Computed values

Compound; Case; Functional; Remark; Thermochemical threshold at 0 K [eV]
gas-phase ion-pair formation e⁻ + InMe3(py) → InMe2(py)⁺ + CH3⁻ + e⁻; py: pyridine; r2SCAN-D4//ωB97X-D3(BJ); not checked against measurements; 7.46
gas-phase dissociative ionization e⁻ + SiMe3Br → SiMe3 + Br⁺ + 2 e⁻; -; B2GP-PLYP-D3(BJ)//ωB97X-D3(BJ); not checked against measurements; 15.96